{"compound": "gas-phase reaction CrI3 → CrI2 + I", "method": "PBE0-D3(BJ)", "Cr-I bond length to the leaving ligand in the reactant [Å]": 2.485, "total Mayer-Wiberg bond order to the leaving ligand": 0.90, "relaxed stretching force constant of the bond being broken [N/m]": 165, "QTAIM charge of the leaving ligand in the reactant [e]": -0.39, "D_e to unrelaxed fragments [kJ mol⁻¹]": 195}